At the r2SCAN+rVV10 level, the reaction Mg-O-H* + GaMe3 → Mg-O-GaMe2* + CH4 (next cycle's ligand exchange; following O-H* + MgCp2 → O-Mg(C5H5)* + CpH and then O-Mg(C5H5)* + H2O → O-Mg(OH)* + CpH; the grafted Mg is bonded to two O and one OH of the surface) on α-cristobalite SiO2(101) with 4.9 single silanols per nm² (1.63 nm² cell) (remark: the starting surface has a lower form) shows a TS bond length of the new H-C bond of 1.43 Å, a TS bond length of the new Ga-O bond of 1.99 Å, a TS bond length of the scissile O-H bond of 1.23 Å, a TS bond length of the scissile Ga-C bond of 2.23 Å and a lower limit on ν$_{i}$ of the TS imaginary mode of 1290 1/cm. According to r2SCAN+rVV10, a shorted capacitor of tetragonal (P4mm) BaTiO3 (001) on SrO-ended SrRuO3(001) and under Al(001) (17 cation planes thick, ending in TiO2, cubic perovskite SrRuO3 and fcc Al strained to fit the film, abrupt single-domain model, polarized away from the top interface, planes counted from the interface that the polarization points away from) (remark: not checked against measurements; an electrode reconstructed) has an average cation Bader charge in cation layer 13 of 2.28 e, an average cation Bader charge in cation layer 14 of 1.56 e, an average cation Bader charge in cation layer 15 of 2.28 e, an average cation Bader charge in cation layer 16 of 1.56 e and an average cation Bader charge in cation layer 17 of 2.27 e. According to DD-r2SCAN, niobium replacing germanium in rutile GeO$_{2}$ (P4$_{2}$/mnm) (spin magnetic moments of 0 and 1 μB in charge states +1 and 0, respectively) (remark: such values missed their lab check) has a vertical luminescence energy for conduction-band electron capture, initial defect charge +1 of 0.76 eV, a vertical photoionization energy for electron emission from charge state 0 of 2.49 eV, a vertical luminescence energy for valence-band hole capture, initial defect charge 0 of 2.51 eV and a vertical photoionisation energy for hole release from charge state +1 of 4.24 eV. At the r2SCAN+rVV10 level, the ligand transfer F* + AlCl3 → Cl* + AlFCl2, which hands Cl to a top La atom (originally bonded to 9 F) on LaF$_{3}$ (0001) (surface area of 1.33 nm² per cell) shows a ΔZPE of activation from the adsorbed state of 0.00 eV, a zero-point correction to the apparent activation barrier, measured from the separated reactants of 0.04 eV, a zero-point correction to the adsorption energy before reaction of 0.04 eV and a reaction ZPE change, ΔZPE_rxn (separated products minus separated reactants) of 0.01 eV. According to HISS, a Si vacancy with added H near the interface of SiO2 on 4H-SiC(11-20) (4H-SiC side, 2.3 Å from interface no. 1) (remark: one site in one model; the same calculation in HSE06 missed its lab check) has a -1/-2 trap level above the valence band edge of 4H-SiC of 2.86 eV and a -2/-3 trap level above the valence band edge of 4H-SiC of 3.56 eV. According to r2SCAN+rVV10, the reaction Si-C + HCl → Si-Cl + H-C of one molecule with one Si-C bond in amorphous SiOCN (hydrogen content 11 at.%, cell composition Si$_{40}$O$_{40}$N$_{18}$C$_{10}$H$_{14}$) (typical Si–C bond (1.88 Å), Si coordinated by 2 O + 1 N + 1 C, leaving C coordinated by 4 Si, angles to the bond 105°, 111° and 122°) (remark: the glass is a bond-switching model; the highest of 2 saddles; a higher saddle may lie on the way) has a calculated electronic gap of the cell at k = 0 in the transition state (TS) of 3.58 eV. According to optB88-vdW//rev-vdW-DF2, c-[C(CHO)CHCHCHCH]* + O* → c-[C(CO)CHCHCHCH]* + OH* on Ir(100) (remark: the same calculation in rev-vdW-DF2 missed its lab check) has a barrier height from the separately adsorbed reactants of 0.78 eV. According to PBEsol ΔSCF on r2SCAN+rVV10 geometries, an F atom (in F3Si; bonded to Si; one of 3 alike) of reacted SiF4 (split into F3Si (on Ge) and F (on Si)) on clean p(2×2)-reconstructed Si$_{0.5}$Ge$_{0.5}$(100) surface with asymmetric dimers (surface coverage 0.82 nm⁻²) (remark: not checked against measurements; one random arrangement of the alloy; other products may be lower) has a F 1s XPS chemical shift referenced to the F atom bonded to Si in the free SiF$_{4}$ molecule of -2.97 eV.